Simulation summary

When a neutral gallium antisite on the rhodium site in hexagonal GaMg2Rh (P63/mmc) (32-atom simulation cell) is calculated with HSE06, the density of states within about 0.4 eV of the Fermi level is 0.360 states/eV per atom.

We ran HSE06 on a copper-on-palladium substitution in monoclinic GePd2Sc2 (C2/c) (1 in every 12 substituted) and found that its density of states within about 0.4 eV of the Fermi level is 0.352 states/eV per atom.

We ran HSE06 on a tin-on-cobalt substitution in tetragonal Co8RhS8 (I4/mmm) (1 in every 16 substituted) (remark: doubtful: the cell isn't fully relaxed) and found that its density of states within about 0.4 eV of the Fermi level is 0.244 states/eV per atom.

We ran r²SCAN on a sulfur-on-boron substitution in rhombohedral BBa2GePt6 (R-3m) (1 in every 4 substituted) and found that its density of states within about 0.4 eV of the Fermi level is 0.348 states/eV per atom.

We ran MS-B86bl on an indium-on-gold substitution in tetragonal Au2CrPd9 (P4/mmm) (1 in every 4 substituted) (remark: not the ground state; doubtful) and found that its density of states within about 0.4 eV of the Fermi level is 1.100 states/eV per atom and its net spin moment of the cell is 6.377 μB.

We ran r²SCAN on a neutral vacant oxygen site in orthorhombic NO2Zr6 (Pnnm) (36-atom simulation cell) and found that its density of states within about 0.4 eV of the Fermi level is 0.544 states/eV per atom.

We ran r2SCAN+SOC on monoclinic Cu2La3Zn7 (C2/m) and found that its density of states within about 0.4 eV of the Fermi level is 0.588 states/eV per atom.

We ran r²SCAN on an aluminum-on-nickel substitution (11-fold site) in hexagonal Ni2Sn (P63/mmc) (1 in every 24 substituted) and found that its density of states within about 0.4 eV of the Fermi level is 0.540 states/eV per atom.